CuZn2InSe4 (space group #121) by an optimally tuned hybrid (PBE-based) => tuned short-range Fock exchange fraction α 32.4 %, Wannier spread Ω of the orbital used for tuning 2.81 Å²
AlGeTe3 (space group P-31m) by r²SCAN's bands fitted to HSE06's (with spin-orbit coupling) => band gap used in the calculation (HSE06 with spin-orbit coupling) 1.39 eV
CaCd3O4 (space group #65) by r²SCAN => formation enthalpy -1.75 eV atom⁻¹
Zr5Ni4Al (space group #83) by r²SCAN => signed spin polarisation of the current (majority +, minority −) 0.00 %, minimum plasma frequency over all directions 2.24 eV, largest plasma energy ħω_p along any direction 3.32 eV, product of bulk resistivity and electron mean free path 20.5 10⁻¹⁶ Ω m², resistivity–mean free path product along the most favorable axis 13.9 10⁻¹⁶ Ω m², resistivity scaling figure of merit ρ0 × λ (worst axis) 26.8 10⁻¹⁶ Ω m²